Calculated properties

HfMnSb₂ (hafnium manganese antimonide) (P3̄m1) | r²SCAN | energy cost of the most favourable interchange of two atoms of different species: 0.76 eV